First-principles data

formula & space group & system & theory & result \\
\hline
Sn7Ga2O6 & C2/m & - & HSE06 hybrid DFT & electronic DOS in a window of about ±0.4 eV centered on the Fermi energy 0.184 states/eV per atom \\
PbAs & C2/m & -4.5% uniaxial strain along [001] & optB88-vdW & electronic DOS in a window of about ±0.4 eV centered on the Fermi energy 0.207 states/eV per atom \\
MnFeCo4Ga2 & R-3m & R-3m ordering, 50% unlike pairs & DFT (PBEsol) & electronic DOS in a window of about ±0.4 eV centered on the Fermi energy 0.611 states/eV per atom; spin polarisation in the vicinity of the Fermi level 22.24 %; largest atomic spin magnetic moment 2.859 Bohr magnetons; E_rel (reference: R-3m ordering, 100% unlike pairs) 45.41 meV/atom \\
Ga6PSb5 & Pmmm & - & WC & electronic DOS in a window of about ±0.4 eV centered on the Fermi energy 0.475 states/eV per atom \\